Calculated properties

an isolated Ir adatom at the A-type step (square microfacet) of Cu(111) was studied in transition-state theory on PBEsol with r²SCAN+rVV10's prefactor (remark: the same calculation in r2SCAN+rVV10 missed its lab check on barriers; the adatom is metastable, as it's lower once it enters or rearranges the surface), where its hopping rate per path for step descent at 25 °C equals 5.9e-13 s⁻¹, its hopping rate per path for step descent at 100 °C equals 5.4e-08 s⁻¹, its hopping rate per path for step descent at 250 °C equals 0.024 s⁻¹ and its hopping rate per path for step descent at 400 °C equals 33 s⁻¹.
a single Rh adatom at a B-type step on Rh(111) with Si in every other edge site was studied in transition-state theory on RPBE with PBEsol's prefactor (remark: the same calculation in r2SCAN+rVV10 missed its lab check on barriers; the added element's arrangement is assumed), where its hopping rate per path for step descent at 25 °C equals 5e+07 s⁻¹, its hopping rate per path for step descent at 100 °C equals 4.2e+08 s⁻¹, its hopping rate per path for step descent at 250 °C equals 4.6e+09 s⁻¹ and its hopping rate per path for step descent at 400 °C equals 1.8e+10 s⁻¹.